DFT results

| formula | case | functional | remark | ⁶⁷Zn quadrupolar coupling constant C_Q [MHz] |
|---|---|---|---|---|
| amorphous phase of InGaZnO4 (270 K/ps quench) | Zn atom (bonded to 4 O; 3.31 Å from the defect) at an O vacancy (charge +2; the missing O was bonded to 1 In and 2 Zn; nearest metals Zn at 1.9 Å, Zn at 2.3 Å, In at 2.4 Å, Zn at 3.3 Å and In at 3.3 Å) | LAK on r2SCAN geometries | such values missed their lab check; a learned potential made the glass | 13.1 |